Simulation summary

HSE06 gives S on O's site in monoclinic HfO2 [P21/c] (charge +3, spin 1/2, on the O site with 3 Hf at a mean 2.08 Å, about C1 symmetry, nucleus: O with 4 Hf at 2.10 to 2.26 Å, 2.89 Å from the atom with the most spin) (remark: this charge is never the stable one) a principal ¹⁷O hyperfine value (smallest in size) of -2.77 MHz, a principal ¹⁷O hyperfine value (middle in size) of -2.83 MHz, a principal ¹⁷O hyperfine value (largest in size) of -9.81 MHz and a core-polarization part of the isotropic ¹⁷O hyperfine coupling of 1.68 MHz. HSE06 gives a substitutional B impurity at the Si site in α-quartz SiO₂ [#154] (charge +1, spin 1, about C2 symmetry, nucleus: O with 2 Si at 1.60 to 1.62 Å, 3.49 Å from the atom with the most spin, mean of 2 alike) (remark: a lower, rearranged state exists; HSE06, which gave the structure, may spread the hole too far) a principal ¹⁷O hyperfine value (smallest in size) of -0.30 MHz, a principal ¹⁷O hyperfine value (middle in size) of -0.42 MHz, a principal ¹⁷O hyperfine value (largest in size) of -6.63 MHz and a core-polarization part of the isotropic ¹⁷O hyperfine coupling of 1.63 MHz. HSE06 gives a N–vacancy defect pair (N_{O}–V_{O}) in β-Ga₂O₃ (charge +2, spin 1/2, on the O site with 4 Ga at a mean 2.01 Å and the O site with 3 Ga at a mean 1.87 Å, about C1 symmetry, nucleus: O with 3 Ga at 1.84 to 1.96 Å, 2.96 Å from the atom with the most spin) a principal ¹⁷O hyperfine value (smallest in size) of -0.23 MHz, a principal ¹⁷O hyperfine value (middle in size) of -0.24 MHz, a principal ¹⁷O hyperfine value (largest in size) of -12.9 MHz and a core-polarization part of the isotropic ¹⁷O hyperfine coupling of 3.35 MHz. HSE06 gives a substitutional C impurity at the O site in HfZrO₄ [#7] (polar orthorhombic phase, Hf and Zr in alternate (001) planes, charge +3, spin 1/2, on the O site with 2 Hf and 2 Zr at a mean 2.19 Å, about C1 symmetry, nucleus: O with 1 C at 1.38 Å, 2 Zr at 2.16 to 2.48 Å and 1 Hf at 2.29 Å, 1.38 Å from the atom with the most spin) a principal ¹⁷O hyperfine value (smallest in size) of 5.13 MHz, a principal ¹⁷O hyperfine value (middle in size) of 6.55 MHz, a principal ¹⁷O hyperfine value (largest in size) of -40.5 MHz and a core-polarization part of the isotropic ¹⁷O hyperfine coupling of 11.1 MHz. HSE06 gives a Cu–vacancy defect pair (Cu_{Zn}–V_{Zn}) in B4 ZnO (charge 0, spin 3/2, about C1 symmetry, nucleus: O with 1 Cu at 1.90 Å and 3 Zn at 2.01 to 2.02 Å, 1.9 Å from the atom with the most spin, mean of 2 alike) (remark: sensitive to the k-mesh) a principal ¹⁷O hyperfine value (smallest in size) of -4.59 MHz, a principal ¹⁷O hyperfine value (middle in size) of -6.92 MHz, a principal ¹⁷O hyperfine value (largest in size) of -39.5 MHz and a core-polarization part of the isotropic ¹⁷O hyperfine coupling of 10.2 MHz. HSE06 gives As on Al's site in alpha-Al2O3 [R-3c] (charge -1, spin 1/2, about C3 symmetry, nucleus: O with 3 Al at 1.79 to 1.89 Å, 2.59 Å from the atom with the most spin, mean of 3 alike) a principal ¹⁷O hyperfine value (smallest in size) of -23.0 MHz, a principal ¹⁷O hyperfine value (middle in size) of -23.1 MHz, a principal ¹⁷O hyperfine value (largest in size) of -40.7 MHz and a core-polarization part of the isotropic ¹⁷O hyperfine coupling of 4.29 MHz. HSE06 predicts that a Zn-on-In antisite in InGaZnO₄ [#10] (Ga and Zn ordered in rows, charge 0, spin 1/2, on the In site with 6 O at a mean 2.19 Å, about C2h symmetry, nucleus: O with 1 Ga at 1.90 Å and 2 In at 2.16 Å, 2.82 Å from the atom with the most spin, mean of 2 alike) has a principal ¹⁷O hyperfine value (smallest in size) of 5.51 MHz, a principal ¹⁷O hyperfine value (middle in size) of 5.55 MHz, a principal ¹⁷O hyperfine value (largest in size) of 6.23 MHz and a core-polarization part of the isotropic ¹⁷O hyperfine coupling of -0.49 MHz. HSE06 gives a vacancy of Ge in α-quartz GeO2 [P3121] (charge -1, spin 1/2, about C1 symmetry, nucleus: O with 2 Ge at 1.74 to 1.75 Å, 2.87 Å from the atom with the most spin) (remark: this charge is never the stable one) a principal ¹⁷O hyperfine value (smallest in size) of -7.96 MHz, a principal ¹⁷O hyperfine value (middle in size) of -8.00 MHz, a principal ¹⁷O hyperfine value (largest in size) of -16.8 MHz and a core-polarization part of the isotropic ¹⁷O hyperfine coupling of 1.98 MHz. HSE06 gives a substitutional Cu impurity at the Ti site in rutile TiO₂ (charge +2, spin 5/2, about C1 symmetry, nucleus: O with 2 Ti at 1.90 Å and 1 Cu at 1.95 Å, 1.95 Å from the atom with the most spin) (remark: a lower, rearranged state exists) a principal ¹⁷O hyperfine value (smallest in size) of -5.75 MHz, a principal ¹⁷O hyperfine value (middle in size) of -6.21 MHz, a principal ¹⁷O hyperfine value (largest in size) of -20.5 MHz and a core-polarization part of the isotropic ¹⁷O hyperfine coupling of 4.11 MHz. HSE06 predicts that an O–vacancy defect pair (O_{As}–V_{Ga}) in zinc-blende GaAs [#216] (charge 0, spin 1, about Cs symmetry, nucleus: O with 3 Ga at 2.00 Å, part of the defect, 4.43 Å from the atom with the most spin) has a principal ¹⁷O hyperfine value (smallest in size) of 0.06 MHz, a principal ¹⁷O hyperfine value (middle in size) of 0.13 MHz, a principal ¹⁷O hyperfine value (largest in size) of 0.38 MHz and a core-polarization part of the isotropic ¹⁷O hyperfine coupling of 0.20 MHz. HSE06 gives a substitutional Ga impurity at the In site in bixbyite In₂O₃ (charge +1, spin 1/2, on the In site with 6 O at a mean 2.18 Å, about C1 symmetry, nucleus: O with 1 Ga at 2.13 Å and 2 In at 2.23 to 2.34 Å, with the most spin) a principal ¹⁷O hyperfine value (smallest in size) of 69.4 MHz, a principal ¹⁷O hyperfine value (middle in size) of 70.2 MHz, a principal ¹⁷O hyperfine value (largest in size) of -269 MHz and a core-polarization part of the isotropic ¹⁷O hyperfine coupling of 98.3 MHz. HSE06 predicts that a substitutional Fe impurity at the Zr site in baddeleyite (ZrO₂) (charge +1, spin 5/2, about C1 symmetry, nucleus: O with 1 Fe at 1.87 Å and 2 Zr at 2.11 Å, 1.87 Å from the atom with the most spin) has a principal ¹⁷O hyperfine value (smallest in size) of -3.42 MHz, a principal ¹⁷O hyperfine value (middle in size) of 4.30 MHz, a principal ¹⁷O hyperfine value (largest in size) of -9.73 MHz and a core-polarization part of the isotropic ¹⁷O hyperfine coupling of -0.43 MHz. HSE06 predicts that O on N's site next to a vacancy of Si in Si2N2O [Cmc21] (charge 0, spin 1/2, about C1 symmetry, nucleus: O with 2 Si at 1.63 Å, part of the defect, 3.92 Å from the atom with the most spin) has a principal ¹⁷O hyperfine value (smallest in size) of 0.03 MHz, a principal ¹⁷O hyperfine value (middle in size) of 0.05 MHz, a principal ¹⁷O hyperfine value (largest in size) of -0.38 MHz and a core-polarization part of the isotropic ¹⁷O hyperfine coupling of 0.01 MHz. HSE06 predicts that a substitutional Al impurity at the Sn site in rutile SnO₂ [#136] (charge 0, spin 1/2, about C2v symmetry, nucleus: O with 1 Al at 1.95 Å and 2 Sn at 2.06 to 2.07 Å, 2.74 Å from the atom with the most spin, mean of 4 alike) has a principal ¹⁷O hyperfine value (smallest in size) of 1.52 MHz, a principal ¹⁷O hyperfine value (middle in size) of 1.64 MHz, a principal ¹⁷O hyperfine value (largest in size) of -12.8 MHz and a core-polarization part of the isotropic ¹⁷O hyperfine coupling of 3.84 MHz.